Calculated properties

compound	space group	functional	result
ClK3O	R-3, no. 148	HSE06 hybrid DFT	calculated Eg (direct) 2.43 eV
BaP4Zn5	R3m, no. 160	HSE06 hybrid DFT	calculated Eg (direct) 0.66 eV
B4CoLaRe3	P-1, no. 2	r2SCAN meta-GGA	average volume per atom 13 Å3/atom
BiClO4Y4	Cmmm, no. 65	r2SCAN+rVV10	calculated Eg (direct) 1.80 eV
Li3CaMg2Bi3	Imm2	HSE06 hybrid DFT	total magnetic moment per atom 0.0 μB/atom
Ag2SnTe4Tl2	P2/c, no. 13	r2SCAN+rVV10	mass density 7.29 g/cm3; E_coh 2.93 eV atom⁻¹
MgTeO3	P6322	HSE06 hybrid DFT	calculated band gap 4.5 eV
CrIr3	P63/mmc, no. 194	r2SCAN meta-GGA	max. atomic moment 1.93 μ_B; volume magnetization μ0M 0.21 T; magnitude of the spin polarization at the Fermi level 45 %; FM stabilisation energy against the most favourable competing order 34 meV per magnetic atom
dichromium carbide	Pnnm, no. 58	DFT (PBE)	mass density 6.56 g/cm3; energy relative to the most stable decomposition products -3 meV per atom; E_coh 5.48 eV atom⁻¹; N(EF) 0.92 per eV per atom
LuMnNi3Rh	R3m, no. 160	r2SCAN meta-GGA	E_form -0.4 eV atom⁻¹
Cs2MgCdH6	Fm-3m	PBE0	average volume per atom 16 Å3/atom
AlLi2NiO4	P-1, no. 2	r2SCAN+U	mass density 4.15 g/cm3; energy relative to the most stable decomposition products 0 meV per atom